DFT results

[r2SCAN+rVV10] ZnBaOTe (space group P6_3mc, No. 186), T = 300 K: lattice thermal conductivity (a) = 6.0 W/(m K), lattice thermal conductivity (b) = 6.0 W/(m K), lattice thermal conductivity (c) = 2.7 W/(m K)
[r2SCAN] Bi2CaO6 (space group P-31m, No. 162): static permittivity = 11.2
[r2SCAN+U] NiF3 (space group R-3, No. 148), T = 300 K: frequency below which heat is carried in 100 nm grains (50%) = 87 cm-1, frequency below which heat is carried in 100 nm grains (90%) = 163 cm-1
[HSE06+SOC] Ba2Te3 (space group P-1, No. 2), electron carriers: Seebeck coefficient at 300 K (doping 1e+18 per cm³) = -498 μV/K, Seebeck coefficient at 300 K (doping 1e+19 per cm³) = -302 μV/K, Seebeck coefficient at 300 K (doping 1e+20 per cm³) = -125 μV/K, Seebeck coefficient at 300 K (doping 1e+21 per cm³) = -38 μV/K
[r2SCAN] HfCaGe2O7 (space group C2, No. 5): strongest Raman line = 541 cm-1, strongest Raman line percent of area = 14, strongest Raman line efficiency = 37 ×10⁻⁹ per cm per sr, total Raman efficiency = 270 ×10⁻⁹ per cm per sr, mean electronic permittivity = 3.36
[r2SCAN+SOC] HfBi2CaO6 (space group R3, No. 146), electron carriers: Seebeck coefficient at 300 K (doping 1e+18 per cm³) = -579 μV/K, Seebeck coefficient at 300 K (doping 1e+19 per cm³) = -382 μV/K, Seebeck coefficient at 300 K (doping 1e+20 per cm³) = -191 μV/K, Seebeck coefficient at 300 K (doping 1e+21 per cm³) = -51 μV/K
[r2SCAN] InAuS (space group P2_1/c, No. 14), T = 600 K: frequency below which heat is carried in 100 nm grains (50%) = 39 cm-1, frequency below which heat is carried in 100 nm grains (90%) = 97 cm-1
[r2SCAN] DyKP4O12 (space group C2/c, No. 15): strongest infrared line = 987 cm-1, strongest infrared line's intensity = 2023 km/mol, total infrared intensity = 12830 km/mol, highest polar longitudinal frequency = 1357 cm-1